Simulation summary

1. monoclinic HfO2 (space group P21/c), Mn on Hf's site, charge -2, 5 unpaired electrons, no free-carrier scattering, 1e20 defects/cm³, axes a < b < c: HSE06 (partly with r2SCAN force constants) + T-matrix and Boltzmann transport (remark: the same calculation in r2SCAN missed its lab check on dopants that give free carriers; the defect's scattering is probably a little low; leaves out scattering by the defect's spin or reorientation; the host's anharmonic force constants fit less well than usual) κph (∥ a, 300 K) 11.8 W/(m·K), κph (∥ b, T = 300 K) 12.5 W/(m·K), phonon thermal conductivity normal to the (001) plane at 300 K 10.1 W/(m·K)
2. zinc-blende GeSi (space group F-43m), Mg on Si's site, ordered model, neutral, 2 unpaired electrons: PBEsol (partly with r2SCAN force constants) + T-matrix and Boltzmann transport (remark: the same calculation in r2SCAN missed its lab check; leaves out scattering by the defect's spin or reorientation; the change in the bonds probably reaches beyond the atoms calculated; rough, as its electronic state depends on the k-points; the real, disordered material conducts heat much less well) lattice thermal conductivity κL (300 K, 1e17 defects/cm³) 108 W/(m·K), κL at 300 K with 1 × 10¹⁸ defects/cm³ 101 W/(m·K), kL (300 K, defect conc. 1e19 cm⁻³) 76.0 W/(m·K), lattice thermal conductivity (LTC) with 1 × 10^20 defects/cm^3 at T = 300 K 36.9 W/(m·K), lattice thermal conductivity κL (300 K, 1e21 defects/cm³) 13.0 W/(m·K)